Calculations on NMe3 adsorbed on 4H-SiC(0001), with one OH on each top Si atom (intact molecule, surface coverage 1.02 nm^-2) with r²SCAN+rVV10 (remark: an idealized termination) yield a surface deformation energy of 0.26 eV, an E(adsorbate in adsorbed geometry) − E(relaxed free adsorbate) of 0.01 eV, an interaction energy between the distorted adsorbate and distorted surface of -0.87 eV and a nonlocal dispersion contribution to the adsorption energy of -0.29 eV. With DFT (PBEsol), we obtain for the band of the antisymmetric Hf-Cl stretch of Cl bonded to Hf (one mode per cell) at the reacting site after the step O-H* + HfCl4 → O-HfCl3* + HCl on hydroxylated α-Al2O3(0001) with a bridging OH density of 15.3 nm⁻² (supercell cross-section 1.4 nm²) (remark: such values missed their lab check in r2SCAN+rVV10; the product may have lower forms; less sure, as it couples to atoms that were held) a harmonic frequency ω of 303 cm⁻¹.